{"formula": "Ni₂H", "sg": "P3̄m1", "xc": "r2SCAN meta-GGA", "density of states within about 0.2 eV of the Fermi level [states/eV per atom]": 1.161, "mean Fermi velocity [10⁵ m/s]": 2.184, "spin polarisation near the Fermi level [%]": -68.82, "largest spin moment on one atom [μB]": 0.390}
{"formula": "CoPt₂", "sg": "I4/mmm", "xc": "v2-sregTM", "density of states within about 0.2 eV of the Fermi level [states/eV per atom]": 0.755, "mean Fermi velocity [10⁵ m/s]": 4.898, "spin polarisation near the Fermi level [%]": -43.72, "largest spin moment on one atom [μB]": 2.079}
{"formula": "PdNiGe", "sg": "P-62m", "case": "(10-10) surface, 5.4 Å film", "xc": "r2SCAN+rVV10", "density of states within about 0.2 eV of the Fermi level [states/eV per atom]": 0.469}
{"formula": "Ti₂Nb₃N₅", "sg": "C2/m", "xc": "WC", "density of states within about 0.2 eV of the Fermi level [states/eV per atom]": 0.431}